{"compound": "Mg11NiO12", "space_group": "P4/mmm", "method": "r2SCAN+U", "largest atomic magnetic moment [μ_B]": 1.66, "μ0M [T]": 0.00, "energy by which FM order is favored over the best competing order [meV per magnetic atom]": -84}
{"compound": "K2SeS4", "space_group": "C2/c, No. 15", "method": "r²SCAN", "V/N [Å3/atom]": 30.2}
{"compound": "Ba2NbSbO6", "space_group": "R3, No. 146", "method": "r²SCAN", "optical permittivity ε_opt": 4.66, "lowest Γ-point optical vibrational wavenumber [cm-1]": 71, "highest Γ-point phonon frequency including LO–TO splitting [cm-1]": 806, "mean polar phonon frequency [cm-1]": 118}
{"compound": "Pd2PtCd2In", "space_group": "Pmc21, No. 26", "method": "r²SCAN", "total magnetic moment per atom [Bohr magnetons per atom]": 0.00}
{"compound": "Mg2HfN2", "space_group": "P-3m1", "method": "r2SCAN+rVV10", "D_calc [g/cm³]": 6.35, "E_compound − E_competing phases [meV atom⁻¹]": 115, "atomization energy per atom [eV/atom]": 5.26, "DOS at the Fermi level [per eV per atom]": 0.18}
{"compound": "CuAsTeSe", "space_group": "C2/m, No. 12", "method": "r2SCAN+rVV10", "D_calc [g/cm³]": 5.78, "E_compound − E_competing phases [meV atom⁻¹]": 37, "atomization energy per atom [eV/atom]": 3.18}
{"compound": "InPSe2S2", "space_group": "C2, No. 5", "method": "DD-r2SCANH with spin-orbit coupling", "DD-r²SCANH direct–fundamental gap difference Eg,dir − Eg [eV]": 0.32}
{"compound": "ScHfPd6", "space_group": "Fm-3m", "method": "r²SCAN", "B0 [GPa]": 179}